Simulation summary

1. diamond cubic Si in Fd-3m, vacancy of Si next to a vacancy of Si, net spin 0 μB at charge 0 and 1 μB at charge -1: HSE06 + one-dimensional multiphonon theory (remark: may be a broken-symmetry spin state; the spin is unsure; from an extrapolated curve; such values missed their lab check badly, and real capture can be far faster) direct multiphonon-emission cross section for conduction-band electron capture at 300 K, q = 0 9.2e-16 cm², direct multiphonon-emission cross section for conduction-band electron capture at 150 K, q = 0 3.2e-16 cm², direct multiphonon-emission cross section for conduction-band electron capture at 450 K, q = 0 1.4e-15 cm², nonradiative electron capture coefficient at 300 K, direct multiphonon emission, for a center initially in charge state 0 1.9e-08 cm³/s, local Arrhenius activation energy of the electron-capture cross-section σn at about 300 K, trap charge 0 before capture 0.03 eV
2. 4H-CSi, C self-interstitial, spin magnetic moments of 1 and 2 μB in charge states +1 and 0, respectively: HISS + one-dimensional multiphonon theory with HSE06 coupling (remark: the spin is unsure; from an extrapolated curve; other routes probably dominate; such values missed their lab check badly, and real capture can be far faster) direct multiphonon-emission cross section for conduction-band electron capture at 300 K, q = +1 6.7e-20 cm²
3. monoclinic HfO2 in P21/c, F on O's site next to interstitial H, on the O site with 4 Hf neighbours at a mean 2.20 Å, net spin 1 μB at charge -1 and 0 μB at charge -2, in a metastable form at charge -1: HISS + one-dimensional multiphonon theory with HSE06 coupling (remark: it has rearranged away from the named sites; one charge is never the lowest (negative U); such values missed their lab check badly, and real capture can be far faster) direct multiphonon-emission cross section for conduction-band electron capture at 300 K, q = -1 2.4e-16 cm²
4. beta-N4Si3 in No. 176, Si-site P adjacent to H at an interstitial site, spin magnetic moments of 0 and 1 μB in charge states 0 and -1, respectively: HSE06 + one-dimensional multiphonon theory (remark: it has rearranged away from the named sites; one charge is never the lowest (negative U); other routes probably dominate; such values missed their lab check badly, and real capture can be far faster) σp (direct multiphonon, 300 K, q = -1) 1.3e-24 cm², σp (direct multiphonon, 450 K, q = -1) 1e-23 cm², Cp (300 K, direct multiphonon capture, defect charge q = -1 before capture) 1.6e-17 cm³/s
5. monoclinic GaInO4Zn in No. 10, O-site S, with an ordered cation distribution, O site with local environment 1 Ga + 3 In, mean neighbour distance 2.15 Å, net spin moment 1 μB when the charge is +1 and 0 μB when it is 0, in a metastable geometry when it is +1: DD-r2SCAN + one-dimensional multiphonon theory with HSE06 coupling (remark: one charge is never the lowest (negative U); the carrier changes its orbital on the way; other routes probably dominate; such values missed their lab check badly, and real capture can be far faster) direct multiphonon-emission cross section for conduction-band electron capture at 300 K, q = +1 3.4e-23 cm²
6. α-GaN, Ga-site Rh, spin magnetic moments of 0 and 1 μB in charge states +2 and +1, respectively: HISS + one-dimensional multiphonon theory with HSE06 coupling (remark: such values missed their lab check badly, and real capture can be far faster) σp (direct multiphonon, 300 K, q = +1) 1.8e-17 cm²